Simulation summary

compound	symmetry	functional	V/N [Å^3/atom]
NiPd2	Immm	GGA-PBEsol	13.3